## InP, Si dopant on a P site ($\mathrm{Si_{P}}$), charge -1
DFT-HSE06 results
Si-In bond length (4 nearest In atoms): 2.54 Å
stretching force constant between silicon and each of its 4 nearest indium atoms: 7.5 eV/Å²